Simulation summary

Within PET-OMAD-S (machine-learned potential), GaBP2 (space group P-4m2) (remark: doubtful: the cell and its end members may not have kept one structure) is found to have an energy of mixing from BP and GaP in the F-43m structure of 202.9 meV/atom.